Within r2SCAN+U shifted to the HSE06 gap, KMnCrF6 (space group P-31c) is found to have a direct-transition absorption onset at α = 1 × 10⁴ cm⁻¹ of 5.11 eV, a theoretical offset of the absorption onset above the band gap of 0.01 eV, a direct-transition absorption onset at α = 10 × 10⁴ cm⁻¹ of 5.21 eV, a direct absorption coefficient at 589 nm of 0.00 per μm and a maximum theoretical PV efficiency for a 0.5-micrometer-thick absorber (direct absorption only) of 0.0 %.